Calculated properties

- melt-quenched amorphous InGaZnO₄ (quench rate 3 K/ps), O atom (bonded to 2 In and 1 Ga; to 2 In and 2 Ga without the defect; 2.38 Å from the defect) at an O vacancy (charge +2; the missing O was bonded to 2 In, 1 Ga and 1 Zn; nearest metals Zn at 2.0 Å, In at 2.4 Å, Ga at 2.6 Å, In at 2.8 Å and Zn at 3.2 Å): LAK on r2SCAN geometries (remark: such values missed their lab check; a learned potential made the glass; the sign means little, as η is near 1) ¹⁷O QCC (C_Q) -3.63 MHz